First-principles data

compound & symmetry & system & theory & remark & result \\
\hline
Ag & Fm-3m & Si substituting for Ag, 1 in 27 & PBE & - & lattice constant a 4.139 Å; mean distance from the doped site to its 12 nearest neighbours 2.905 Å; change in volume per atom -0.487 % \\
ordered InTe0.5Se0.5 & P3m1 & - & r²SCAN+D3(BJ) & - & lattice constant a 4.177 Å; lattice constant c 17.30 Å; density 5.544 g/cm³; mean distance to the nearest neighbour 2.741 Å; mean spacing of the layers 8.647 Å \\
Mo3TaS4Se4 & P3m1 & - & rev-vdW-DF2 & - & lattice constant a 3.270 Å; lattice constant c 25.26 Å \\
Sc2O3 (scandium sesquioxide) & C2/m & point defect Cl_{O} (4-fold site), substituted fraction x = 1/18 & r²SCAN & - & lattice constant a 11.79 Å; lattice constant b 3.159 Å; lattice constant c 6.951 Å; mean distance from the doped site to its 4 nearest neighbours 2.521 Å; change in volume per atom 2.733 % \\
ordered Ga0.5Al0.5As0.5Sb0.5 & P3m1 & point defect O_{As} (next to 4 Al), x_O = 25% & PBE & - & lattice constant a 4.252 Å; lattice constant c 13.29 Å; mean distance from the doped site to its 4 nearest neighbours 2.340 Å; change in volume per atom -3.088 % \\
yttrium scandium aluminum nitride YSc2Al2N5 & R3m & point defect Zr_{Sc} (site 2 of 2), substituted fraction x = 1/8 & r²SCAN & - & lattice constant a 3.124 Å; lattice constant c 38.36 Å; mean distance from the doped site to its 6 nearest neighbours 2.221 Å; change in volume per atom 0.135 % \\
CdZnSSe & Pmm2 & Mn substituting for Zn, under +0.75% of biaxial strain in the (100) plane ({100} on the underlying tetragonal axes), 1 in 8 & PBEsol & - & lattice constant a 3.980 Å; lattice constant b 4.085 Å; lattice constant c 5.830 Å; mean distance from the doped site to its 4 nearest neighbours 2.441 Å; change in volume per atom 0.297 % \\
bismuth ruthenium iron oxide Bi2RuFeO6 & R3 & point defect Co_{Fe}, substituted fraction x = 1/4 & PBEsol & not the ground state & lattice constant a 5.607 Å; lattice constant c 13.09 Å; mean distance from the doped site to its 6 nearest neighbours 1.979 Å; change in volume per atom -1.847 % \\